First-principles data

With r2SCAN+rVV10 with HSE06 band edges, we obtain for Mn on W's site in 2H-WSe2 in P63/mmc (in the growth that favours it most) a charge-state +1 formation energy (E<sub>F</sub> at the VB maximum) of 1.38 eV, a charge-state 0 formation energy (E<sub>F</sub> at the VB maximum) of 1.58 eV, a charge-state -1 formation energy (E<sub>F</sub> at the VB maximum) of 2.49 eV, a charge-state -2 formation energy (E<sub>F</sub> at the VB maximum) of 3.88 eV and a charge-state -3 formation energy (E<sub>F</sub> at the VB maximum) of 5.71 eV.
Calculations on a random alloy of Sr<sub>3</sub>V<sub>0.5</sub>Ti<sub>1.5</sub>O<sub>7</sub> in I4/mmm with r2SCAN+U yield a mean separation between nearest-neighbor vanadium and oxygen atoms of 1.94 Å and a mean separation between nearest-neighbor titanium and oxygen atoms of 1.96 Å.